DFT results

r²SCAN gives Ba$_2$PtSn$_2$ (C2/m, #12) a ΔE$_f$ of -0.83 eV per atom. r2SCAN+rVV10 gives CsScP2SeS6 (C2) a ΔE$_f$ of -0.99 eV per atom. r2SCAN+U predicts that NiIr3O6 (P2/m) has a ΔE$_f$ of -0.89 eV per atom. r²SCAN predicts that Y3Pt7Ag2 (R-3m) has a ΔE$_f$ of -0.86 eV per atom.